1. a free-standing (001) film of 6 cation layers cut from polar orthorhombic (Pca21) ZrO2, polar axis c, bare, faces named by its polarization as cut: one-shot HSE06 on r2SCAN+rVV10 orbitals and geometries (remark: not checked against measurements; the film left that phase as it relaxed, and what it became depends on the search) surface excess energy per unit area relative to the parent crystal, averaged over both sides 1.276 J/m^2, E_rel (reference: bulk monoclinic P21/c) 416.8 meV per cation